Simulation summary

formula  symmetry  case  theory  theoretical band gap [eV]  experiment
ordered Mg0.5Zn0.5O  No. 156  -  HSE06@PBE  3.58  Mg0.5Zn0.5O (alloy): band gap = 4.5 eV (film)
BiSb3Te6  -  sheet  optB88-vdW  0.80  -